First-principles data

* GaBAs2 (space group R3m): revPBE volume 19.1 Å³ per atom
* 3C-carborundum, -1% [001] uniaxial strain: GFN1-xTB (tight binding) hole mass (harmonic mean over directions) 0.726 m_e, energy relative to the unstrained cell 0.860 meV/atom, uniaxial stress, positive in tension -2.430 GPa; vs experiment: unstrained SiC (3C, F-43m): hole mass = 0.45 m_e